reaction SiH2I2* → SiHI2* + H* on Si-terminated IrSi(011) (axes b < a < c) precovered with 8.9 Cl per nm², 1.57 nm² cell by harmonic transition-state theory on optB88-vdW//rev-vdW-DF2 (remark: the same calculation in rev-vdW-DF2 missed its lab check on clean surfaces' barriers; only an estimate, as no saddle converged) -> log10 of the reverse rate constant in s⁻¹ at 300 °C, per site at unit coverages -2.7, log10 γ (reaction probability per gas-phase collision with the surface, no blocking by the layer, 300 °C) -9.4
the reaction AlH2(EtCp)* → AlH2* + (EtCp)* on Al/Ru-terminated RuAl(110) by harmonic transition-state theory on optB88-vdW//rev-vdW-DF2 (remark: the same calculation in rev-vdW-DF2 missed its lab check on barriers; close to its periodic image, so may depend on the cell's size; the barrier may be too low, as DFT didn't follow the whole path) -> log10 of the reverse rate constant in s⁻¹ at 300 °C, per site at unit coverages 2.8, log₁₀ of the surface reaction probability per collision from the gas phase at 300 °C 0.0
dissociation of adsorbed H2 into 2 H adatoms on Rh(211) at an acetylacetonate coverage of 2.2 nm⁻², 1.78 nm² cell, acac: acetylacetonate by harmonic transition-state theory on RPBE//rev-vdW-DF2 -> log10 of the reverse rate constant in s⁻¹ at 300 °C, per site at unit coverages 9.5, log10 γ (reaction probability per gas-phase collision with the surface, no blocking by the layer, 300 °C) -1.1
reaction Ni(iPr-dad)* → Ni(CH3CH(CH3)NCHCHNC(CH3)CH3)* + H* on Ni/Si-terminated NiSi(010) (axes b < a < c), iPr-dad: 1,4-diisopropyl-1,4-diazabutadiene by harmonic transition-state theory on r2SCAN+rVV10//rev-vdW-DF2 (remark: the same calculation in rev-vdW-DF2 missed its lab check on barriers) -> log10 of the reverse rate constant in s⁻¹ at 300 °C, per site at unit coverages 4.4
the reaction CuI* + Zn* → ZnI* + Cu* on Cu(111) by harmonic transition-state theory on r2SCAN+rVV10//rev-vdW-DF2 (remark: the same calculation in rev-vdW-DF2 missed its lab check on barriers; an adsorbate has partly split; no saddle, and the path may rise further) -> log10 of the reverse rate constant in s⁻¹ at 300 °C, per site at unit coverages 12.3
the reaction Mo(cyclo[C(CHCH3)CHCHCHCH])* → Mo* + cyclo[C(CHCH3)CHCHCHCH]* on Mo(110) by harmonic transition-state theory on RPBE//rev-vdW-DF2 -> log10 of the reverse rate constant in s⁻¹ at 300 °C, per site at unit coverages 10.0
adsorbed CH2N → adsorbed CH2 + adsorbed N on η2-CuAl(001) with Al/Cu termination, lattice axes labelled so that b < c < a by harmonic transition-state theory on RPBE//rev-vdW-DF2 (remark: a structure isn't fully relaxed; a lower minimum than the products' lies just after the saddle) -> log10 of the reverse rate constant in s⁻¹ at 300 °C, per site at unit coverages -1.8
AlH(CH3)2* → Al(CH3)2* + H* step on NiAl(110) with Al/Ni termination and a dmap precoverage of 2.4 nm⁻², 1.64 nm² cell, dmap: 1-dimethylamino-2-propoxide by harmonic transition-state theory on optB88-vdW//rev-vdW-DF2 (remark: the same calculation in rev-vdW-DF2 missed its lab check on clean surfaces' barriers; the layer rearranges into a higher form than its reference, and a lower one may exist; the layer rearranges into a lower form than its reference; the layer has a lower arrangement that the search missed; only an estimate, as no saddle converged) -> log10 of the reverse rate constant in s⁻¹ at 300 °C, per site at unit coverages 12.4
the reaction SiH2I2* → SiHI2* + H* on Si/Ti-terminated C54-TiSi2(131) (axes a < b < c) by harmonic transition-state theory on r2SCAN+rVV10//rev-vdW-DF2 (remark: the same calculation in rev-vdW-DF2 missed its lab check on barriers; it probably has a faster way to split) -> log10 of the reverse rate constant in s⁻¹ at 300 °C, per site at unit coverages 5.6, log₁₀ of the surface reaction probability per collision from the gas phase at 300 °C 0.0
SiH4* → SiH3* + H* on acac-precovered Ir(111) (1.9 acac/nm²), 1.61 nm² cell, acac: acetylacetonate by harmonic transition-state theory on rev-vdW-DF2 (remark: this method missed its lab check on clean surfaces' barriers; a bond is so stretched that an adsorbate may be little more than its pieces; the path may rise further; only an estimate, as no saddle converged) -> log10 of the reverse rate constant in s⁻¹ at 300 °C, per site at unit coverages -8.5
splitting of surface-bound Mo(NH2)(PF3)4 into surface-bound Mo(NH)(PF3)4 and one hydrogen adatom on the (001) face of beta-Mo2N terminated by molybdenum and nitrogen by harmonic transition-state theory on optB88-vdW//rev-vdW-DF2 (remark: the same calculation in rev-vdW-DF2 missed its lab check on barriers; a bond is so stretched that an adsorbate may be little more than its pieces) -> log10 of the reverse rate constant in s⁻¹ at 300 °C, per site at unit coverages 2.4
reaction Si2H6* → 2 SiH3* on Co/Si-terminated CoSi(100) precovered with 1.9 (EtCp) per nm², 1.56 nm² cell by harmonic transition-state theory on r2SCAN+rVV10//rev-vdW-DF2 (remark: the same calculation in rev-vdW-DF2 missed its lab check on clean surfaces' barriers; the barrier may be too high, as the path starts above the reactants' lowest state; a lower path, on which other bonds change too, may exist; the slab's lower magnetic state isn't used) -> log10 of the reverse rate constant in s⁻¹ at 300 °C, per site at unit coverages -3.4, log10 γ (reaction probability per gas-phase collision with the surface, no blocking by the layer, 300 °C) 0.0
SiH2I2(a) → SiHI2(a) + H(a) on Si-terminated TaSi2(10-12) predosed to a coverage of 7.9 Br atoms/nm², 1.53 nm² cell by harmonic transition-state theory on optB88-vdW//rev-vdW-DF2 (remark: the same calculation in rev-vdW-DF2 missed its lab check on clean surfaces' barriers; the surface itself rearranges; the layer has a lower arrangement that the search missed; the layer rearranges into a higher form than its reference, and a lower one may exist; may include a further rebuilding of the surface; the barrier may be far too high, as the top wasn't joined to the reactant; no saddle, as the path falls straight to the products) -> log10 of the reverse rate constant in s⁻¹ at 300 °C, per site at unit coverages -1.6
reaction Pt(MeCp)(CH3)3* → Pt(MeCp)(CH2)(CH3)2* + H* on Pt(111) by harmonic transition-state theory on r2SCAN+rVV10//rev-vdW-DF2 (remark: the same calculation in rev-vdW-DF2 missed its lab check on barriers; an adsorbate's ring lies on the surface, and has nearly left its metal) -> log10 of the reverse rate constant in s⁻¹ at 300 °C, per site at unit coverages -10.3
the reaction Al(CH3CH(CH2)CH3)3* + ZrI4* → Al(CH3CH(CH2)CH3)3I* + ZrI3* on Al-terminated D023-ZrAl3(110) by harmonic transition-state theory on optB88-vdW//rev-vdW-DF2 (remark: the same calculation in rev-vdW-DF2 missed its lab check on barriers; an adsorbate has partly split; only an estimate, as no saddle converged; a reactant or product has no intact minimum) -> log10 of the reverse rate constant in s⁻¹ at 300 °C, per site at unit coverages 6.3
the reaction Ta(CH3O)4(NH3)* → Ta(CH3O)4(NH2)* + H* on N-terminated ε-TaN(10-11) by harmonic transition-state theory on r2SCAN+rVV10//rev-vdW-DF2 (remark: the same calculation in rev-vdW-DF2 missed its lab check on barriers; a bond is so stretched that an adsorbate may be little more than its pieces) -> log10 of the reverse rate constant in s⁻¹ at 300 °C, per site at unit coverages -4.5
SiH2Cl2* scission to SiHCl2* + H* over Ni-terminated δ-phase Ni2Si (100) (lattice axes b < a < c) carrying 5.7 preadsorbed CO per nm², 1.05 nm² cell by harmonic transition-state theory on RPBE//rev-vdW-DF2 (remark: the layer rearranges into a higher form than its reference, and a lower one may exist) -> log10 of the reverse rate constant in s⁻¹ at 300 °C, per site at unit coverages 12.8, log10 γ (reaction probability per gas-phase collision with the surface, no blocking by the layer, 300 °C) -3.6
the reaction Co(tmeda)Cl2* → Co(CH3N(CH3)CH2CHN(CH3)CH3)Cl2* + H* on Si-terminated CoSi2(111), tmeda: tetramethylethylenediamine by harmonic transition-state theory on rev-vdW-DF2 (remark: this method missed its lab check on barriers; a bond is so stretched that an adsorbate may be little more than its pieces; the barrier may be far too high, as the path may not begin at the reactant's lowest pose; only an estimate, as no saddle converged) -> log10 of the reverse rate constant in s⁻¹ at 300 °C, per site at unit coverages 4.7